Calculated properties

r2SCAN + T-matrix and Boltzmann transport run on zinc-blende AlAs (space group F-43m), Cr on Al's site, charge -1, 4 unpaired electrons, no free-carrier scattering, 1e20 defects/cm³, 300 K, relaxation-time approximation (remark: this method missed its lab check on dopants that give free carriers; the defect's scattering is probably a little low; leaves out scattering by the defect's spin or reorientation) finished: frequency below which phonons contribute 50% of κL = 2.9 THz, phonon mean-free-path threshold below which 50% of heat conduction occurs = 60 nm
HSE run on quartz (silicon(IV) oxide) (space group P3221), Hg-for-Si substitution, charge -1, spin 1/2, about C2 symmetry, nucleus: Si with 4 O at 1.58 to 1.64 Å, 3.38 Å from the atom with the most spin, mean of 2 alike finished: net unpaired spin inside the atomic Voronoi polyhedron = 0.002 electrons, spin-up minus spin-down s occupation in the atom's PAW sphere = -0.001 electrons, d contribution to the site's PAW-sphere spin magnetisation = 0.003 electrons
GGA-PBEsol run on Hf-doped SrZrO3 perovskite (4 Hf replacing Zr per 8 f.u.), one quasi-random cell, stress-free, space group P-1, pseudocubic axes a ≤ b ≤ c (remark: the same calculation in r2SCAN+rVV10 missed its lab check) finished: frequency of the a-polarised soft phonon = 128 1/cm, soft phonon frequency for polarization along b = 195 1/cm, c-axis soft-mode frequency = 139 1/cm, ratio of the soft-mode dielectric strength to the ionic permittivity along a = 0.10, soft-mode fraction of the ionic dielectric constant along b = 0.13, relative contribution of the soft mode to the lattice dielectric constant along c = 0.12
PBEsol ΔSCF on r2SCAN+rVV10 geometries run on clean Co(0001) surface, C atom (bonded to O and W; one of 3 alike) of intact adsorbed W(CO)6, coverage 1.19 per nm² (remark: its lab check passed, but had no case like this; at best metastable, as a reacted form is lower) finished: C 1s core-level binding energy relative to EF (calibrated against one experimental peak) = 285.78 eV
rev-vdW-DF2 run on SiF adsorbed on Si-terminated tetragonal WSi2(112) precovered with 12.9 O per nm², 1.24 nm² cell (remark: the surface itself rearranges; the layer rearranges into a higher form than its reference, and a lower one may exist; may include a further rebuilding of the surface) finished: shortest bond from adsorbate Si to surface Si = 2.35 angstrom, intramolecular F–Si bond length of the adsorbed species = 1.63 angstrom
DD-PBE0 on HSE06 geometries run on ordered Hf0.5Zr0.5O2 (space group Pc), H–W complex (H_i–W_Hf), polar orthorhombic phase, Hf and Zr in alternate (001) planes, charge 0, spin 1/2, about C1 symmetry, nucleus: W with 1 H at 1.65 Å and 7 O at 2.05 to 2.22 Å, part of the defect and with the most spin (remark: transition-metal guests' couplings missed their lab check; the orbital term is left out, and may be large; the isotropic part lacks core polarization) finished: axial hyperfine parameter b for ¹⁸³W (with A∥ = a + 2b) = -34.7 MHz
r2SCAN on HSE06 geometries run on β-gallia, S–Be complex (S_O–Be_Ga), charge 0, spin 1/2, on the Ga site with 4 O at a mean 1.84 Å and the O site with 3 Ga at a mean 1.91 Å, about Cs symmetry, nucleus: O with 3 Ga at 1.84 to 1.93 Å, 3.07 Å from the atom with the most spin, mean of 2 alike (remark: this charge is never the stable one) finished: quadrupolar coupling constant χ of oxygen-17 = 6.56 MHz, net unpaired spin inside the atomic Voronoi polyhedron = 0.020 electrons
r²SCAN run on ruthenium monosilicide (space group Pm-3m), under a constant hydrostatic pressure of 8 GPa, in shear on (110) along [001], other stresses relaxed, stress and strain counted from the hydrostatic state finished: Cauchy shear stress at 1.4% shear strain = 1.29 GPa, Cauchy shear stress at 3.5% shear strain = 3.45 GPa, Cauchy shear stress at 7% shear strain = 7.45 GPa, Cauchy shear stress at 10.5% shear strain = 11.4 GPa
HSE06 on r2SCAN geometries run on Sb_Ti-doped cubic SrTiO3 (Pm-3m) at 6.25% Ti-site occupancy (1.0×10^21 cm^-3), periodic array of neutral dopants, at the undoped r2SCAN lattice, no spin-orbit coupling (remark: this method missed its lab check; forms that distort the whole host were lower) finished: electron effective mass from the plasma frequency (undoped host, rigid bands, same n) = 0.692 m_e, bare plasma frequency ωp of the pristine host under rigid-band n-type doping to the same carrier density = 1.45 eV
GGA-PBEsol run on perovskite cell of 8 CaTiO3 units with co-substitution of 6 Ca by Ba and 6 Ti by Hf, one quasi-random cell, stress-free, space group P1 (remark: not checked against measurements) finished: calculated Eg = 3.02 eV
r²SCAN run on amorphous In-Ga oxide (In:Ga = 1:1), H atom (of a hydroxyl; nearest O at 0.980 and 1.66 Å; its O has In at 2.09 Å (which has 6 O), In at 2.23 Å (5 O)) at interstitial H (charge -1; as a hydroxyl; nearest metals Ga at 2.4 Å, In at 2.5 Å, In at 2.6 Å, Ga at 2.6 Å and Ga at 2.8 Å) (remark: such values missed their lab check, which had only other elements; a learned potential made the glass; it may ionize in a larger cell; metals trap two of the electrons, and in HSE06 such forms are almost never as stable as charge +1; includes a lasting rearrangement of the glass) finished: ²H QCC (C_Q) = 0.233 MHz, EFG asymmetry parameter η = 0.04
a mean-field microkinetic model on RPBE//rev-vdW-DF2 (worse than guessing on published processes) run on thermal ALD of CuAl on Al/Cu-terminated η2-CuAl(001) (axes b < c < a) from [Cu(iPr-amd)]2, then AlH(CH3)2, doses: 10 Pa for 2 s then 100 Pa for 10 s, with 5 s purges, iPr-amd: N,N'-diisopropylacetamidinate (remark: this model missed its lab check; growth from the precursor alone may be false; the precursor already loosens a ligand as it lands; the model has no sink for the precursor's carbon, so any that stays limits growth; the cycles deposit an excess of the co-reactant's metal, off the film's composition; the co-reactant alone keeps depositing its own metal) finished: net growth per cycle of aluminum at a deposition temperature of 100 °C = 44 atoms/nm², net growth per cycle of copper at a deposition temperature of 100 °C = 0.42 atoms/nm²